CeNa₃Se₆Ti₂ (C2/m, No. 12) by r2SCAN -> magnetization 0.12 T, electron spin polarisation at εF 100 %
La4Pt3Sn (Pmm2) by r2SCAN -> interband ε2 at 3 eV 12, interband ε2 at 5 eV 8.5
C₁₂H₁₈AgN₅O₃S (Pmn2₁, No. 31) by r²SCAN+rVV10 -> Bader volume averaged over Ag sites 22.1 Å^3, Bader volume averaged over C sites 9.1 Å^3, Bader volume averaged over O sites 16.2 Å^3, Bader volume averaged over N sites 10.9 Å^3, Bader volume averaged over H sites 5.5 Å^3, Bader volume averaged over S sites 5.2 Å^3
Ni₃Rh₃S₈ (R3̄m, No. 166) by r2SCAN -> d ln μ/d ln V of the magnetic moment μ 21.3, bulk modulus −V(∂P/∂V) 80.9 GPa
AuPtZr (Cmcm, No. 63) by r2SCAN -> ρλ along the worst axis 17.4 ×10⁻¹⁶ Ω m²
RbPbNbO4 (P21/m) by r²SCAN shifted to the HSE06 gap -> direct absorption onset at α = 1 μm⁻¹ 4.70 eV, calculated onset–gap separation (E_onset − E_gap) 0.08 eV, direct absorption onset at α = 10 μm⁻¹ 5.27 eV, direct optical absorption coefficient α at λ = 589 nm 0.00 per μm, maximum theoretical PV efficiency for a 0.5-micrometer-thick absorber (direct absorption only) 0.0 %
C₂Mn₂Zr (P3̄m1, No. 164) by r2SCAN (remark: metallic, and in good metals electrons carry most of the heat) -> Pugh's ductility index (B/G) 1.79, speed of sound (longitudinal) 7.63 km/s, speed of sound (transverse waves) 4.32 km/s, mean sound speed 4.80 km/s, θD 645 K, minimum lattice thermal conductivity 1.8 W/m-K
AlMnNiRh (F4̄3m, No. 216) by r2SCAN -> interband ε2 at 3 eV 12, interband ε2 at 5 eV 8.6